DFT results

ordered SnSe0.5Te0.5, sheet by LDA => calculated smallest direct gap 0.546 eV
triclinic KPH [P1, triclinic], under uniaxial strain of +1.5% in the [100] direction by HSE06 => calculated smallest direct gap 2.911 eV